{"compound": "Ta5W4Al", "space_group": "P4/mmm", "method": "EAM (force field)", "lowest optical phonon at the zone centre (negative if imaginary) [cm⁻¹]": 45.29}
{"compound": "hexagonal RuZn₂Si", "space_group": "P6₃/mmc", "method": "PBEsol", "lowest optical phonon at the zone centre (negative if imaginary) [cm⁻¹]": 92.08}
{"compound": "cubic MgZrCo₂", "space_group": "Fm3̄m", "method": "EAM (force field)", "lowest optical phonon at the zone centre (negative if imaginary) [cm⁻¹]": 170.2}
{"compound": "rhombohedral YAu₄Zn₃", "space_group": "R3̄m", "method": "PET-MAD-S 1.6 (machine-learned potential)", "lowest optical phonon at the zone centre (negative if imaginary) [cm⁻¹]": 47.30}
{"compound": "rhombohedral ordered HfAs₀.₅P₀.₅", "space_group": "R3̄m", "method": "PBEsol", "lowest optical phonon at the zone centre (negative if imaginary) [cm⁻¹]": 108.2}
{"compound": "rhombohedral Ge₄C", "space_group": "R3̄m", "method": "PBEsol", "lowest optical phonon at the zone centre (negative if imaginary) [cm⁻¹]": 47.80}
{"compound": "hexagonal Zr₄SnC₂Se", "space_group": "P6̄m2", "method": "PBEsol", "lowest optical phonon at the zone centre (negative if imaginary) [cm⁻¹]": 77.29}
{"compound": "Hf2Zr2NbN5", "space_group": "Imm2", "method": "r2SCAN", "lowest optical phonon at the zone centre (negative if imaginary) [cm⁻¹]": 110.6}
{"compound": "hexagonal Ti₂Cu₃Si", "space_group": "P6₃/mmc", "method": "PET-OMat-S (machine-learned potential)", "lowest optical phonon at the zone centre (negative if imaginary) [cm⁻¹]": 113.0}
{"compound": "cubic TiMnRhGe", "space_group": "F4̄3m", "method": "PET-OMat-S (machine-learned potential)", "lowest optical phonon at the zone centre (negative if imaginary) [cm⁻¹]": 206.6}
{"compound": "tetragonal ordered Mg₀.₂Cd₀.₈O", "space_group": "I4/m", "method": "MACE-MPA-0 (machine-learned potential)", "lowest optical phonon at the zone centre (negative if imaginary) [cm⁻¹]": 81.31}
{"compound": "tetragonal Ta₃Mo₄", "space_group": "I4/mmm", "method": "EAM (force field)", "lowest optical phonon at the zone centre (negative if imaginary) [cm⁻¹]": 73.38}
{"compound": "hexagonal Mg₆Y₂Zr", "space_group": "P6/mmm", "method": "PBEsol", "lowest optical phonon at the zone centre (negative if imaginary) [cm⁻¹]": 79.77}
{"compound": "cubic Rb₃RhH₆", "space_group": "Fm3̄m", "method": "PBEsol", "lowest optical phonon at the zone centre (negative if imaginary) [cm⁻¹]": 77.92}
{"compound": "cubic TiNbMnRu", "space_group": "F4̄3m", "method": "PET-OMat-S (machine-learned potential)", "lowest optical phonon at the zone centre (negative if imaginary) [cm⁻¹]": 212.2}
{"compound": "cubic CaLaCuGa", "space_group": "F4̄3m", "method": "PBEsol", "lowest optical phonon at the zone centre (negative if imaginary) [cm⁻¹]": 72.10}